{"formula": "interstitial H near the interface of amorphous SiO2 on amorphous InGaZnO4", "case": "0.3 Å into the amorphous SiO2 from interface 2, bonded to 1 O at charge +1, bonded to 1 In + 1 Zn at charge -1", "xc": "HSE06", "remark": "one site in one model; the H stays a proton, with its electrons on the stack's own atoms; a charge may be bound only by the small cell; its depth differs with its charge; this method missed its lab check", "Hubbard U of the defect level, U_eff, with q = 0 as the middle charge state [eV]": -0.08}
{"formula": "reaction Ni(iPr-amd)* + H* → Ni* + HiPr-amd* on Ni-terminated δ-Ni2Si(100) (axes b < a < c)", "case": "HiPr-amd: N,N'-diisopropylacetamidine, iPr-amd: N,N'-diisopropylacetamidinate", "xc": "harmonic transition-state theory on rev-vdW-DF2", "remark": "this method missed its lab check on barriers; the saddle is only one stage's, and another may be higher; DFT didn't follow the whole path", "base-10 logarithm of the per-site forward rate constant in s⁻¹ at 200 °C and unit coverages": 2.5, "base-10 logarithm of the per-site forward rate constant in s⁻¹ at 300 °C and unit coverages": 4.5, "base-10 logarithm of the per-site forward rate constant in s⁻¹ at 400 °C and unit coverages": 5.9, "log10 of the reverse reaction rate per site in s⁻¹ at unit coverages and 300 °C": 6.0}
{"formula": "the gas-phase ion-pair formation e⁻ + TaCl3Br → TaCl3⁺ + Br⁻ + e⁻", "xc": "CCSD(T)//ωB97X-D3(BJ)", "remark": "not checked against measurements", "thermochemical onset at 0 K [eV]": 7.93}
{"formula": "Σ3 [1-10](111) symmetric tilt grain boundary in RuAl of CsCl type, doped with H on an interstitial site", "case": "one solute atom per 0.62 nm²", "xc": "RPBE", "remark": "not checked against measurements; the fracture surfaces are metastable", "Rice-Wang ΔW_sep per solute, most favorable free-surface site on either side of the fracture (< 0 embrittling) [eV]": -1.10}
{"formula": "bare Ru(0001) slab", "case": "Ga atom (bonded to 3 Cl, and to 3 Ru of the surface) of intact adsorbed GaCl3, coverage 0.99 per nm²", "xc": "r2SCAN+rVV10", "remark": "at best metastable, as a reacted form is lower", "r(Ga-Cl) [Å]": 2.25, "distance from Ga to the nearest surface Ru atom [Å]": 2.54, "length of the longest bond from gallium to surface ruthenium [Å]": 2.55, "perpendicular height above the outermost heavy atom of the adsorbate-free substrate [Å]": 2.0}
{"formula": "LiAg", "sg": "I41/amd", "case": "r2SCAN structure", "xc": "HSE06 + Boltzmann transport with a constant relaxation time", "remark": "the same calculation in r2SCAN missed its lab check on Hall coefficients for a constant mean free path; the lattice has imaginary phonons at 295 K in one or more functionals; the mean Hall coefficient's sign depends on the scattering that is assumed", "ordinary low-field Hall coefficient RH for B ∥ a at 295 K (negative for electrons) [×10⁻¹⁰ m³/C]": 0.016, "RH (ordinary, B → 0, B ∥ c, T = 295 K, negative if electron-like) [×10⁻¹⁰ m³/C]": 0.021, "low-field ordinary Hall constant at 295 K, averaged over field directions (positive if hole-like) [×10⁻¹⁰ m³/C]": 0.017}
{"formula": "reaction chain-C6* → CCCCC* + C* on Al-terminated γ-TiAl(110)", "case": "chain-C6: a chain of bare carbon atoms", "xc": "harmonic transition-state theory on rev-vdW-DF2", "remark": "this method missed its lab check on barriers; the surface itself rearranges; a much lower path may exist", "log10(kf/s⁻¹) at 200 °C": -0.7, "log10(kf/s⁻¹) at 300 °C": 1.8, "log10(kf/s⁻¹) at 400 °C": 3.5, "log10 of the reverse reaction rate per site in s⁻¹ at unit coverages and 300 °C": -0.9}
{"formula": "a-InGaZnO (In:Ga:Zn = 4:2:3)", "case": "O atom (bonded to 3 In and 1 Zn at 1.96 to 2.41 Å), defect-free, quenched sample 6", "xc": "r2SCAN with semicore states", "remark": "such values missed their lab check; a learned potential made the glass", "oxygen-17 quadrupolar coupling C_Q [MHz]": 2.61}
{"formula": "two-atom system of uncharged Ne and Sr in free space", "case": "lowest electronic state found, classical scattering by the repulsive part of the potential, by centre-of-mass energy", "xc": "scalar-relativistic MP2", "remark": "not checked against measurements", "transport cross-section σtr at E = 100 eV [Å²]": 3.16, "transport cross-section σtr at E = 300 eV [Å²]": 1.79, "transport cross-section σtr at E = 1000 eV [Å²]": 0.885, "transport cross-section σtr at E = 3000 eV [Å²]": 0.397}
{"formula": "gas-phase ligand exchange between Nb(CH₃)₃Cl₂ and AlH₃ to form NbH(CH₃)₂Cl₂ and AlH₂(CH₃)", "xc": "PW6B95-D3(BJ)//ωB97X-D3(BJ)", "remark": "not checked against measurements", "molar reaction enthalpy ΔrH at T = 298 K [kJ mol⁻¹]": -12.2}
{"formula": "reaction Mo((CH3)3CN)2(N(CH3)2)2(g) → Mo(s) + (CH3)3CNH2(g) + CH3C(CH2)CH3(g) + 2 CH3NCH2(g) + 1/2 H2(g) + 1/2 N2(g)", "xc": "RPBE//rev-vdW-DF2", "remark": "this method missed its lab check, putting depositions too far uphill", "E_elec(products) − E_elec(reactants) [eV]": 1.46, "ΔrG at 200 °C, pi = 1 bar for every gas [eV]": -1.81, "ΔrG at 300 °C, pi = 1 bar for every gas [eV]": -2.42, "ΔrG at 400 °C, pi = 1 bar for every gas [eV]": -3.03}
{"formula": "2H-molybdenum(IV) selenide", "sg": "P6₃/mmc", "case": "magnesium atom occupying a molybdenum lattice site", "xc": "r2SCAN+rVV10 with HSE06 band edges", "ZPL (h⁺ capture at q = -2) [eV]": 0.99, "reorganisation energy λ for hole capture by a centre of charge -2 [eV]": 0.06, "PL band width W(300 K) for hole capture by the -2 state [eV]": 0.13}
{"formula": "a-InZnO (In:Zn = 1:3)", "case": "Zn atom (bonded to 4 O; 3.65 Å from the defect) at interstitial H (charge +1; as a hydroxyl; nearest metals Zn at 2.5 Å, Zn at 2.5 Å, Zn at 2.5 Å, Zn at 2.6 Å and Zn at 2.7 Å)", "xc": "r2SCAN", "remark": "not checked against measurements; a learned potential made the glass; without the cell's charged background, about 0.2 eV higher per unit of positive charge; with the core hole its sign may differ", "Zn 1s BE shift (initial state only) vs. mean Zn BE of the defect-free film [eV]": -0.09, "ΔEB(Zn 1s, initial state) with respect to the same site in the defect-free cell [eV]": 0.05}
{"formula": "Cl_O defect in a-In-Ga-O (In/Ga = 1/2)", "case": "at an O site originally bonded to Ga at 1.87 Å, Ga at 1.88 Å, Ga at 2.04 Å", "xc": "HISS", "remark": "a learned potential made the glass; not checked against measurements; one site in one model", "reaction energy Er for occupying the vacant O site from ½Cl₂ (charge state going from 0 to +1, electron chemical potential at the CBM, negative if downhill) [eV]": -1.77, "reaction energy Er for occupying the vacant O site from ½Cl₂ (charge state going from +2 to +1, electron chemical potential at the CBM, negative if downhill) [eV]": -2.09}
{"formula": "InGaZnO₄ in the amorphous phase", "case": "O atom (neighbours Ga at 1.86 Å (which has 4 O), Zn at 1.91 Å (4 O), Zn at 1.97 Å (4 O); 2.43 Å from the defect) at interstitial H (charge 0; as H on metal; nearest metals Zn at 1.8 Å, Zn at 2.7 Å, Ga at 3.0 Å, Ga at 3.3 Å and Ga at 3.3 Å)", "xc": "LAK on r2SCAN geometries", "remark": "a learned potential made the glass; this form is never the stable one in HSE06", "s-orbital spin population in the atom's PAW sphere [electrons]": 0.007, "p contribution to the atom's net spin in its projector augmented-wave (PAW) sphere [electrons]": 0.103}
{"formula": "gaseous GaMe2(SiH3)", "case": "name: dimethyl(silyl)gallium", "xc": "ωB97M-V//ωB97X-D3(BJ)", "contribution of gallium 4p atomic orbitals to the molecular orbital holding the excess electron in the relaxed anion [%]": 57, "contribution of gallium 4s atomic orbitals to the molecular orbital holding the excess electron in the relaxed anion [%]": 13, "contribution of hydrogen 1s atomic orbitals to the molecular orbital holding the excess electron in the relaxed anion [%]": 10, "contribution from outside the free atoms' occupied shells to the extra electron's orbital in the optimised anion [%]": 10, "rms radius of the anion orbital holding the extra electron after geometry relaxation [Å]": 2.3}
{"formula": "a free-standing (101) film of 6 cation layers cut from rutile (P42/mnm) TiO2", "case": "2×1 cell, with 2 × (O added as a peroxide) on each face per 50 Å² cell", "xc": "r2SCAN+rVV10", "remark": "not checked against measurements; these methods wrongly put other TiO2 phases below rutile", "energy relative to bulk rutile (P42/mnm) and isolated O₂ at 0 K [meV per cation]": 414.2}
{"formula": "gas-phase reaction Ti(tBu)Cl3 → TiHCl3 + Me2C=CH2", "xc": "ωB97M(2)//PBE0-D3(BJ)", "remark": "not checked against measurements", "ΔH(298 K) of reaction [kJ mol⁻¹]": 138.7}
{"formula": "gas-phase DI channel e⁻ + RhH(CO) → 2e⁻ + Rh(CO)⁺ + H", "xc": "r2SCAN-D4//ωB97X-D3(BJ)", "remark": "not checked against measurements", "thermochemical onset at 0 K [eV]": 10.86}
{"formula": "a-InGaZnO (In:Ga:Zn = 2:2:1)", "case": "O atom (bonded to 3 In and 1 Zn at 2.12 to 2.25 Å), defect-free, quenched sample 8", "xc": "HSE06 on r2SCAN geometries", "remark": "such values missed their lab check; a learned potential made the glass", "oxygen-17 quadrupolar coupling C_Q [MHz]": 2.47}
{"formula": "diamond cubic elemental silicon", "sg": "Fd-3m", "case": "fluorine–tin defect pair (Fᵢ–Sn_Si), charge 0, spin 1/2, about Cs symmetry, nucleus: Si with 3 Si at 2.33 Å and 1 Sn at 2.51 Å, 2.51 Å from the atom with the most spin", "xc": "DD-PBE0 on HSE06 geometries", "remark": "this charge is never the stable one; probably depends on the cell's size; the isotropic part lacks core polarization", "A_iso(²⁹Si) [MHz]": -36.7, "axial spin-dipolar term b of the ²⁹Si A-tensor (A∥ = a_iso + 2b) [MHz]": -3.27}
{"formula": "CuCl₂(001) surface", "case": "reaction Cu* + 2 Cl* + HI(g) → Cu vacancy + CuClI(g) + HCl(g) at a top Cu atom (originally bonded to 4 Cl), 1.67 nm² cell", "xc": "rev-vdW-DF2//r2SCAN+rVV10", "remark": "r2SCAN+rVV10 missed its lab check on which materials etch; a lower magnetic state may exist; its electronic state is in doubt", "energy change of the overall reaction per etched atom [eV]": 2.35}
{"formula": "Hf on graphene (one adsorbed atom)", "xc": "rev-vdW-DF2", "remark": "the same calculation in r2SCAN+rVV10 missed its lab check on metal adatoms; functionals disagree on its spin", "adatom adsorption energy E_ads (gas-phase atom as zero, negative if bound) [eV]": -1.630}
{"formula": "Ga₂O₃ in the amorphous phase", "case": "O atom (bonded to 3 Ga; 2.71 Å from the defect) at interstitial H (charge -1; as a hydroxyl; nearest metals Ga at 2.3 Å, Ga at 2.5 Å, Ga at 2.6 Å, Ga at 2.9 Å and Ga at 3.2 Å)", "xc": "r2SCAN", "remark": "not checked against measurements; a learned potential made the glass; metals trap two of the electrons, and in HSE06 such forms are almost never as stable as charge +1; includes a lasting rearrangement of the glass; without the cell's charged background, about 0.2 eV higher per unit of positive charge; with the core hole its sign may differ", "O 1s BE shift (initial state only) vs. mean O BE of the defect-free film [eV]": -0.23, "ΔEB(O 1s, initial state) with respect to the same site in the defect-free cell [eV]": -0.21}